{"formula": "Au1 In1 Yb1", "sg": "P-62m, No. 189", "xc": "r²SCAN", "shear modulus [GPa]": 28.9, "Young's modulus [GPa]": 76.6, "Poisson ratio": 0.33, "density [g/cm³]": 11.7, "hydrostatic bulk modulus [GPa]": 73.3, "universal anisotropy index": 0.94}
{"formula": "F2 H6 Mn1 N2", "sg": "C2/m, No. 12", "xc": "r2SCAN+U+rVV10", "field gradient Vzz (Mn) [×10²¹ V/m²]": -5.09, "field gradient's asymmetry (Mn)": 0.88, "quadrupole coupling size (Mn) [MHz]": 40.6, "highest NQR line (Mn) [MHz]": 11.0, "field gradient Vzz (N) [×10²¹ V/m²]": -6.08, "field gradient's asymmetry (N)": 0.15}
{"formula": "Cs1 Na1 Se3 V1", "sg": "Cmcm, No. 63", "xc": "r2SCAN+rVV10", "electron density of states mass [m_e]": 2.3, "effective density of conduction states at 300 K [per cm³]": 8.5e+19, "distance to the next conduction band of its spin [eV]": 0.00, "distance to the conduction bottom of the other spin [eV]": 0.72, "hole mass [m_e]": 4.9, "hole density of states mass [m_e]": 7.5}
{"formula": "Na3OsN2", "sg": "P21/c", "xc": "r²SCAN", "electrons per atom (filled shells, Os 5d)": 6.2, "band centre from the valence band top (filled shells, Os 5d) [eV]": -3.67, "electrons per atom (filled shells, N 2p)": 4.2, "band centre from the valence band top (filled shells, N 2p) [eV]": -4.18}
{"formula": "Ag1 Au4 Ca2 Zn3", "sg": "P-4m2, No. 115", "xc": "r²SCAN", "reflectance (450 nm) [%]": 68, "reflectance (550 nm) [%]": 69, "reflectance (633 nm) [%]": 79, "reflectance (650 nm) [%]": 80}
{"formula": "pentasodium aluminate (Na5AlO4)", "sg": "Pmmn, No. 59", "xc": "r²SCAN", "energy above hull [meV/atom]": 7, "cohesive energy [eV/atom]": 4.01, "density [g/cm³]": 2.52}
{"formula": "Cl1 H1 I1 U1", "sg": "R3m, No. 160", "xc": "r2SCAN+rVV10", "distance to the next valence band of its spin [eV]": 0.00}
{"formula": "Ba3 Fe2 O8 Ti1", "sg": "Ama2, No. 40", "xc": "r2SCAN+U", "elastic constant (C11) [GPa]": 200, "elastic constant (C12) [GPa]": 45.6, "elastic constant (C13) [GPa]": 54.7, "elastic constant (C22) [GPa]": 228, "elastic constant (C23) [GPa]": 75.7, "elastic constant (C33) [GPa]": 207}
{"formula": "Na2GdTbO4", "sg": "I-4m2", "xc": "r²SCAN", "electron density of states mass [m_e]": 0.43, "effective density of conduction states at 300 K [per cm³]": 7.2e+18, "distance to the next conduction band of its spin [eV]": 0.13, "hole mass [m_e]": 1.3, "hole density of states mass [m_e]": 10, "effective density of valence states at 300 K [per cm³]": 7.9e+20}
{"formula": "Co1 Ga2 Zr2", "sg": "C2/m, No. 12", "xc": "r²SCAN", "largest spin moment within a sphere [μB]": 1.03}
{"formula": "MnHPO3", "sg": "P21/c", "xc": "r2SCAN+U", "distance to the next valence band of its spin [eV]": 0.05}
{"formula": "NiRhGe2", "sg": "Pmc21", "xc": "r²SCAN", "states at the Fermi level per eV per atom of its element (Ni 3d)": 0.41, "states at the Fermi level per eV per atom of its element (Rh 4d)": 0.45, "states at the Fermi level per eV per atom of its element (Ge 4s)": 0.047, "states at the Fermi level per eV per atom of its element (Ge 4p)": 0.21}
{"formula": "BiAlCl6", "sg": "P21/c", "xc": "r2SCAN shifted to the HSE06 gap + spin-orbit coupling", "refractive index at long wavelengths": 1.87, "electronic permittivity": 3.51, "refractive index at 589 nm": 1.93, "birefringence at long wavelengths": 0.053, "birefringence at 589 nm": 0.066, "Abbe number": 20}
{"formula": "Ag5 F8 Sc1", "sg": "I-4, No. 82", "xc": "r²SCAN", "electron mass (in the ab plane) [m_e]": 0.52, "electron mass (along c) [m_e]": 0.47}
{"formula": "Ge3 La2 Rh1", "sg": "P6/mmm, No. 191", "xc": "r²SCAN", "unscreened plasma energy of free electrons [eV]": 2.74, "least unscreened plasma energy over polarisations [eV]": 2.50, "lowest plasmon [eV]": 13.36, "sunlight absorbed by an opaque piece [%]": 50, "daylight through a 10 nm film [%]": 26, "width of hyperbolic range [eV]": 0.00}
{"formula": "C1 Ga1 Hf1 Nb1", "sg": "P-3m1, No. 164", "xc": "r²SCAN", "mean Bader charge (Hf) [e]": 1.64, "mean Bader charge (Nb) [e]": 1.30, "mean Bader charge (Ga) [e]": -0.87, "mean Bader charge (C) [e]": -2.06}
{"formula": "Au2 Sc1 Y2", "sg": "P4/mbm, No. 127", "xc": "r²SCAN", "mean Bader basin volume (Y) [Å³]": 16.5, "mean Bader basin volume (Sc) [Å³]": 19.4, "mean Bader basin volume (Au) [Å³]": 34.1}
{"formula": "Cu4 Pd1 Zn4", "sg": "I4/mmm, No. 139", "xc": "r²SCAN", "interband ε2 (0.5 eV)": 45, "interband ε2 (0.75 eV)": 18, "interband ε2 (1 eV)": 8.4, "interband ε2 (1.25 eV)": 4.5, "interband ε2 (1.5 eV)": 3.5, "interband ε2 (2 eV)": 3.7}
{"formula": "Yb7Al5Ge8", "sg": "C2/m", "xc": "r²SCAN", "resistivity times mean free path along worst axis [×10⁻¹⁶ Ω m²]": 96.1}
{"formula": "Ba2NiZrS5", "sg": "Cmc21", "xc": "r2SCAN+rVV10 shifted to the HSE06 gap", "refractive index at 589 nm (along a)": 3.17, "refractive index at 589 nm (along b)": 2.82, "refractive index at 589 nm (along c)": 2.66}
{"formula": "K3 Li1 O9 Pu2", "sg": "P-3m1, No. 164", "xc": "r²SCAN", "net magnetic moment [μB/atom]": 0.00}
{"formula": "Ca1 La1 Si2 Zn2", "sg": "P-3m1, No. 164", "xc": "r²SCAN", "unscreened plasma energy of free electrons [eV]": 2.64, "least unscreened plasma energy over polarisations [eV]": 1.45, "lowest plasmon [eV]": 13.59, "sunlight absorbed by an opaque piece [%]": 54, "daylight through a 10 nm film [%]": 25, "width of hyperbolic range [eV]": 0.00}
{"formula": "LaCoIrSn2", "sg": "P4/nmm", "xc": "r²SCAN", "states at the Fermi level [per eV per atom]": 0.51}
{"formula": "Ag1 Pd6 Ti1", "sg": "P4/mmm, No. 123", "xc": "r²SCAN", "mean Bader charge (Ti) [e]": 1.61, "mean Bader charge (Pd) [e]": -0.29, "mean Bader charge (Ag) [e]": 0.11}